reaction Ta(CH3C(CH2)(CH3)N)* → Ta* + CH3C(CH2)(CH3)N* on N-terminated ε-TaN(10-11) by rev-vdW-DF2 => d_TS(Ta-N), breaking bond 3.17 Å, magnitude of the TS imaginary frequency with the slab atoms held fixed 126 1/cm, transition-state net Bader charge of the adsorbate -0.53 e, E_ZPE(TS) − E_ZPE(IS) -0.06 eV